PBE0-D3(BJ)//ωB97X-D3(BJ) run on gaseous BHEt2, name: diethylborane finished: vertical ionization energy = 10.17 eV, adiabatic ionization energy = 9.33 eV
hybrid DFT (HSE06) run on baddeleyite-type hafnium(IV) oxide, tin dopant on a hafnium site neighboring an oxygen vacancy defect, 3-coordinate O site, mean O–Hf bond length 2.08 Å, spin-only moments 0 μB (charge +2) and 1 μB (charge +1), charge +1 in a higher-lying local minimum (remark: one charge is never the lowest (negative U); the host also self-traps holes; such values missed their lab check) finished: emission width at 0 K (hole capture at charge +1) = 0.55 eV
ωB97M-V/C-PCM//B3LYP-D4 run on aqueous PO(OH)2-OSi(OH)3 + OH⁻ reaction (P–O cleavage, cluster model of phosphosilicate glass), reactants plus 3 explicit H2O, etchant conc. 1 M, direct non-adduct route (remark: this method missed its lab check; the change with temperature is unreliable) finished: log10 of the Eyring rate per bond in s⁻¹ (80 °C, 1 mol/L of etchant) = -6.0
DFT (r2SCAN) run on a-InGaZnO4 at a low density of 4.75 g/cm³, Zn atom (bonded to 4 O; 3.72 Å from the defect) at an O vacancy (charge 0; the missing O was bonded to 1 In, 1 Ga and 1 Zn; nearest metals In at 1.7 Å, Ga at 1.7 Å, Zn at 2.4 Å, Ga at 3.0 Å and Zn at 3.7 Å) (remark: such values missed their lab check; a learned potential made the glass) finished: quadrupole coupling C_Q of ⁶⁷Zn = 29.2 MHz, field-gradient asymmetry η = 0.39
HSE06-D3(BJ)//r2SCAN+rVV10 run on α-cristobalite SiO2(101) with 4.9 NH2 per nm², reaction N-H* + ZrCl4 → N-ZrCl3* + HCl (first ligand exchange), 1.63 nm² cell (remark: the surface is metastable, as it has a lower form) finished: calculated gap of the thin slab with its surface states (before the step) = 6.05 eV, highest occupied level of the slab (before the step, relative to vacuum) = -6.70 eV, lowest unoccupied level of the slab (before the step, relative to vacuum) = -0.64 eV, calculated gap of the thin slab with its surface states (at the transition state) = 4.93 eV, calculated gap of the thin slab with its surface states (after the step, with any gaseous product gone) = 5.35 eV, highest occupied level of the slab (after the step, with any gaseous product gone, relative to vacuum) = -7.62 eV
DFT (PBEsol) run on polar orthorhombic Hf0.5Zr0.5O2 (space group 29) with cation-site Sc at 6.25% and compensating O vacancies on 1.56% of the O sublattice, (001)-oriented film at -3% biaxial strain, single Hf15Zr15Sc2O63 special quasirandom structure (remark: not checked against measurements) finished: mean static permittivity (at fixed strain) = 22.2, static permittivity normal to the film (at fixed strain) = 24.8, mean optical permittivity = 5.30, static permittivity along the long axis a (at fixed strain) = 19.1, static permittivity along b (at fixed strain) = 22.6, static permittivity along the polar axis c (at fixed strain) = 24.8
DFT (LDA) run on bilayer of α-In2Se3-type Ga2Se3 (fourfold side down) midway between AbBcA BaAcB and AbBcA CbBaC stacking, site order: bottom to top, uppercase = anion (remark: not checked against measurements; rough, as the gap is nearly or fully closed) finished: energy relative to AbBcA BaAcB stacking = 17.33 meV per unit cell, interlayer spacing between the facing atomic planes = 3.182 Å, electrostatic potential step (vacuum above minus below) = -2142.4 mV
RPBE run on Bi4/Mo(110), lowest-energy isomer identified, without surface reaction (remark: the same calculation in r2SCAN+rVV10 missed its lab check; a much lower form may have been missed) finished: binding energy per atom against isolated adatoms (positive if bound) = -0.14 eV, energy to detach one atom as an isolated adatom = -0.21 eV, binding energy per atom against free atoms (positive if bound) = 3.60 eV, energy to split into adsorbed clusters of 2 and 2 atoms = -0.30 eV
HSE06 on r2SCAN geometries run on amorphous indium-zinc oxide (1:3 In:Zn), O atom (bonded to 3 In and 2 Zn; to 2 In and 2 Zn without the defect; 3.72 Å from the defect) at an O vacancy holding one H (charge -1; as H on metal; the missing O was bonded to 3 In and 1 Zn; nearest metals In at 1.7 Å, Zn at 2.0 Å, Zn at 2.2 Å, Zn at 2.7 Å and Zn at 3.0 Å) (remark: such values missed their lab check; a learned potential made the glass; it may ionize in a larger cell; metals trap two of the electrons, and in HSE06 such forms are almost never as stable as charge +1) finished: quadrupole coupling C_Q of ¹⁷O = -1.44 MHz
HSE06 on r2SCAN geometries run on amorphous In-Ga-Zn oxide (In:Ga:Zn = 1:2:1), In atom (with a share of the trapped electrons; neighbours O at 2.23, 2.24 and 2.33 Å; nearest metal Zn at 3.00 Å; 2.3 Å from the defect) at an O vacancy holding one H (charge -1; as H on metal; the missing O was bonded to 3 In and 1 Ga; nearest metals Ga at 2.3 Å, In at 2.3 Å, In at 2.4 Å, In at 2.5 Å and Zn at 3.1 Å) (remark: such values missed their lab check, which had only other elements; a learned potential made the glass; it may ionize in a larger cell; metals trap two of the electrons, and in HSE06 such forms are almost never as stable as charge +1; includes a lasting rearrangement of the glass) finished: quadrupole coupling C_Q of ¹¹⁵In = -288 MHz, field-gradient asymmetry η = 0.70
transition-state theory on r2SCAN+rVV10 run on disordered RuO2 layer on Ru(0001), with 3.8 OH per nm² (a model of ruthenium's native oxide), reaction [C6H6N]* + Ru(tmm)(CO)3 → [C6H6N]Ru(tmm)(CO)2* + CO (Ru(tmm)(CO)3 = tricarbonyl(trimethylenemethane)ruthenium) at a full inhibitor layer of aniline (bound by aniline + OH* → C6H6N* + H2O; 3.8 per nm²), 1.57 nm² cell, gas at 10 Pa (remark: not checked against measurements; from a constrained structure, not a true saddle; one patch of a glass that a learned potential made; with estimated vibrations) finished: Arrhenius activation energy of the reaction from the adsorbed state (250 °C) = 3.41 eV, log10 of the prefactor of the reaction from the adsorbed state in s⁻¹ (250 °C) = 12.4, log10 of the rate constant of the reaction from the adsorbed state in s⁻¹ (250 °C) = -20.4, log10 of the reaction probability per collision (250 °C) = -33.9
LAK on r2SCAN geometries run on 1.0×10²¹ cm⁻³ Sb-doped SiC (polytype 4H, P63mc, Si-site dopant fraction 2.08%), ordered neutral h-site dopants, 4 C neighbors, undoped-host lattice (r2SCAN), site sym. 3m, w/o SOC (remark: not checked against measurements; another form is close in energy, and other methods may prefer it) finished: number of free electrons per dopant = 1